First-principles data

ruthenium monosilicide (No. 221), Ga diffusion via vacancies, on Ru's site, paired with a vacancy of Ru by optB86b-vdW on r2SCAN geometries (remark: the same calculation in r2SCAN missed its lab check; may not be converged with the cell's size) -> Q at fixed vacancy concentration 3.10 eV
rutile TiO2 (P42/mnm), Mo on Ti's site, charge -1, spin 3/2, about D2h symmetry, nucleus: Ti with 6 O at 1.92 to 2.00 Å, 3.56 Å from the atom with the most spin, mean of 4 alike by r2SCAN on HSE06 geometries (remark: hardly checked against measurements for such a metal; much of the isotropic part may be the PAW potential's error; the orbital term is left out, and may be large; in a test radical the isotropic part was over 25% off the all-electron value) -> isotropic hyperfine parameter a for ⁴⁷Ti -1.01 MHz
monoclinic zirconia, La atom occupying a Zr lattice site adjacent to a Sc atom occupying a Zr lattice site, charge -1, spin 1/2, about C1 symmetry, nucleus: O with 1 Sc at 2.04 Å, 1 Zr at 2.09 Å, 1 O at 2.12 Å and 1 La at 2.37 Å, with the most spin by r2SCAN on HSE06 geometries (remark: this charge is never the stable one) -> ¹⁷O quadrupolar coupling constant C_Q -7.53 MHz, ∫(ρ↑ − ρ↓) dV over the atom's Voronoi cell 0.465 electrons
monoclinic HfO2(001) on amorphous SiO2, O atom (bonded to 4 Hf at 1.95 to 2.36 Å; 3.0 Å from the defect's centre; 2.7 Å into the monoclinic HfO2 from the interface) at an O vacancy (charge +2; 3.5 Å into the monoclinic HfO2 from the interface) in a stack by HSE06 ΔSCF (remark: atoms' shifts narrowly missed their lab check; one small model of the interface; atoms move off their sites; the defect has rebonded away from its first site) -> O 1s CLS vs. the average BE in the defect-free m-HfO2 interior 1.88 eV